crystal, symmetry, system, theory, energy of formation [eV]
platinum bismuth sulfide Pt3Bi2S2, "I213, cubic", "neutral S monovacancy (VS), S-rich regime", r2SCAN meta-GGA, 1.75